Task: estimate the r2SCAN+rVV10 result for IrMoO5 [P21/c].
Answer: mass density 7.33 g/cc, energy relative to competing phases 78 meV atom⁻¹, cohesion energy 5.52 eV atom⁻¹ and DOS at E<sub>F</sub> 0.16 per eV per atom

Task: estimate the r2SCAN result for CrMoTaC [P4/nmm].
Answer: mass density 10.77 g/cc, cohesion energy 6.13 eV atom⁻¹ and DOS at E<sub>F</sub> 0.359 per eV per atom

Task: estimate the r2SCAN+U result for TiCrSr<sub>2</sub>O<sub>6</sub> [Fm-3m].
Answer: mass density 5.34 g/cc and energy relative to competing phases 16 meV atom⁻¹

Task: estimate the r2SCAN+U result for FeCsP<sub>2</sub>O<sub>7</sub> [P2<sub>1</sub>/c].
Answer: mass density 3.83 g/cc and energy relative to competing phases -36 meV atom⁻¹

Q: What does r2SCAN+rVV10 give for RuSn<sub>2</sub>Se<sub>6</sub> [P3m1]?
A: The mass density is 6.21 g/cc, the energy relative to competing phases is 86 meV atom⁻¹ and the cohesion energy is 3.71 eV atom⁻¹.

Q: What does r2SCAN+U give for Ti<sub>3</sub>O<sub>2</sub> [C2/m]?
A: The mass density is 4.98 g/cc.

Task: estimate the r2SCAN result for VDyO<sub>4</sub> [P2<sub>1</sub>/c].
Answer: mass density 6.22 g/cc and energy relative to competing phases 79 meV atom⁻¹

Q: What does r2SCAN give for Mg<sub>18</sub>Pb<sub>11</sub>O<sub>40</sub> [C2/m]?
A: The mass density is 6.59 g/cc, the energy relative to competing phases is 29 meV atom⁻¹ and the cohesion energy is 4.55 eV atom⁻¹.

Task: estimate the r2SCAN result for PmS<sub>2</sub> [P2<sub>1</sub>/c].
Answer: mass density 5.34 g/cc and energy relative to competing phases -31 meV atom⁻¹

Task: estimate the r2SCAN+rVV10 result for InRu<sub>2</sub>Sb<sub>5</sub> [Pnma].
Answer: mass density 8.56 g/cc, energy relative to competing phases 180 meV atom⁻¹, cohesion energy 3.84 eV atom⁻¹ and DOS at E<sub>F</sub> 0.54 per eV per atom

Task: estimate the r2SCAN+rVV10 result for Sn2NbTe6 [Pcc2].
Answer: mass density 6.51 g/cc, energy relative to competing phases 32 meV atom⁻¹, cohesion energy 3.50 eV atom⁻¹ and DOS at E<sub>F</sub> 0.23 per eV per atom

Q: What does r2SCAN give for MoCo<sub>3</sub>Zn<sub>2</sub>S<sub>8</sub> [P-43m]?
A: The mass density is 4.84 g/cc, the energy relative to competing phases is 57 meV atom⁻¹ and the cohesion energy is 4.02 eV atom⁻¹.